Compound, Space group, Theory, Mean free path of electrons at 300 K in r2SCAN [nm]
TlCa₂N, R3̄m, "phonons alone in r2SCAN, at 300 K", 2.6